compound	system	theory	remark	result
decomposition of surface-bound BH$_{2}$OC(CH$_{3}$)(CHC(CH$_{3}$)(O)) to adsorbed acetylacetonate and adsorbed BH$_{2}$ on molybdenum (111)	acac: acetylacetonate	RPBE//rev-vdW-DF2	a lower, chelated state may have been missed	activation barrier from the adsorbed reactant 0.21 eV
the reaction HCOOH* → HCO* + OH* on Ir(211) precovered with 1.8 CH2CHCH2 per nm²	1.09 nm² cell	r²SCAN+rVV10//rev-vdW-DF2	the same calculation in rev-vdW-DF2 missed its lab check on clean surfaces' barriers	activation barrier from the adsorbed reactant 0.51 eV; reverse activation barrier from the separately adsorbed products 1.33 eV; energy of the transition state less that on the clean surface, both relative to the gas 0.08 eV
reaction Rh(cod)(Cp)* → Rh(Cp)* + cod* on Rh(111) precovered with 1.3 (Cp) per nm²	1.57 nm² cell, cod: 1,5-cyclooctadiene	optB88-vdW//rev-vdW-DF2	the same calculation in rev-vdW-DF2 missed its lab check on clean surfaces' barriers; DFT didn't follow the whole path	activation barrier from the adsorbed reactant 1.51 eV; energy of the transition state relative to the gas-phase reactant 0.30 eV
*(CH$_{3}$)$_{3}$CNH$_{2}$ → *CH$_{3}$C(CH$_{2}$)(CH$_{3}$)NH$_{2}$ + *H on CH$_{2}$CHCH$_{2}$*-precovered Ru(0001), 2.9 CH$_{2}$CHCH$_{2}$* nm⁻²	simulation cell of 1.02 nm² in the surface plane	rev-vdW-DF2	this method missed its lab check on clean surfaces' barriers	activation barrier from the adsorbed reactant 0.69 eV; energy of the transition state less that on the clean surface, both relative to the gas 0.57 eV